Calculated properties

## rhombohedral MgSnCl6 (R-3, #148)
PBEsol results
formation energy: -1.29 eV per atom

## orthorhombic Cs2Ag2TiTe4 (C222, #21)
r2SCAN results
formation energy: -0.89 eV per atom

## orthorhombic Ba8Sb3P (Amm2, #38)
HSE06 results
formation energy: -0.96 eV per atom

## rhombohedral Ti3W2 (R-3m, #166)
HSE06 results
formation energy: 0.03 eV per atom

## tetragonal HfTiZn2 (P4mm, #99)
PBEsol results
formation energy: -0.15 eV per atom

## InGa3Al2P6 (P3m1)
r2SCAN results
formation energy: -0.55 eV per atom

## rhombohedral In7As2Bi5 (R3m, #160)
N12 results
remark: doubtful: it includes the strain energy of another functional's geometry
formation energy: 0.07 eV per atom

## orthorhombic Zr5In3 (Cmmm, #65)
rSCAN results
remark: doubtful: it includes the strain energy of another functional's geometry
formation energy: -0.32 eV per atom

## cubic MgHg3Se4 (P-43m, #215)
r2SCAN results
formation energy: -0.54 eV per atom

## tetragonal NaLiSeO4 (I-4, #82)
MACE-MPA-0 (machine-learned potential) results
formation energy: -1.53 eV per atom

## triclinic MgCdZnSe2S (P1, #1)
r2SCAN+D3(BJ) results
remark: doubtful: it includes the strain energy of another functional's geometry
formation energy: -1.06 eV per atom

## tetragonal Ba2GeSiN4 (I-4, #82)
PBEsol results
formation energy: -0.90 eV per atom

## Ca2Rh3Sb (R-3m)
HSE06 results
formation energy: -0.78 eV per atom

## TaNb2Mo5 (I4/mmm)
LDA results
formation energy: -0.13 eV per atom

## Si4GeSn3 (P2)
r2SCAN+SOC results
formation energy: 0.14 eV per atom

## NbOsSb (F-43m)
PBEsol results
formation energy: -0.24 eV per atom

## InAl3P4 (Cm)
PET-OMAD-S (machine-learned potential) results
formation energy: -0.47 eV per atom

## tetragonal Mo2Ga (I4/mmm, #139)
r2SCAN results
formation energy: -0.09 eV per atom

## Ta3NbNi2 (Fmm2)
PBEsol results
formation energy: -0.23 eV per atom

## rhombohedral Al7As2Sb5 (R3m, #160)
MACE-MPA-0+D3(BJ) (machine-learned potential) results
formation energy: -0.15 eV per atom

## tetragonal Ti2Pt2InSb (I-42d, #122)
r2SCAN+rVV10 results
remark: doubtful: it includes the strain energy of another functional's geometry
formation energy: -0.88 eV per atom

## CuHg2InTeS3 (P1)
MACE-MPA-0 (machine-learned potential) results
formation energy: -0.28 eV per atom

## hexagonal Sn2CGe (P63mc, #186)
LDA+SOC results
remark: doubtful: it includes the strain energy of another functional's geometry
formation energy: 0.68 eV per atom

## tetragonal YCuOTe (P4/nmm, #129)
PBEsol results
formation energy: -1.87 eV per atom

## tetragonal Mg2Hf3ZrIn6 (I4mm, #107)
PBEsol results
formation energy: -0.19 eV per atom

## rhombohedral ZnSiS3 (R-3, #148)
PBEsol results
formation energy: -0.61 eV per atom

## orthorhombic C3Ge3Si2 (Pmm2, #25)
PBEsol results
formation energy: 0.32 eV per atom

## orthorhombic TaW3Mo4 (Pmmm, #47)
HSE06 results
formation energy: -0.09 eV per atom

## CuAg3In2 (P2/m)
PBEsol results
remark: doubtful: it relaxed to a cell whose proportions differ from the given one's by over 8%
formation energy: 0.00 eV per atom

## cubic Mg2NiPd (Fm-3m, #225)
PBEsol results
formation energy: -0.39 eV per atom

## rhombohedral Cd4HgS2Se3 (R3m, #160)
optB88-vdW results
remark: doubtful: it includes the strain energy of another functional's geometry
formation energy: -0.54 eV per atom

## trigonal BaLaAu2Zn2 (P-3m1, #164)
r2SCAN results
formation energy: -0.66 eV per atom